Compound & Space group & Case & Functional & E_surf [J/m²] \\
\hline
La2SnTe (lanthanum tin telluride) & No. 123 & (210) facet & r2SCAN+rVV10 & 0.9 \\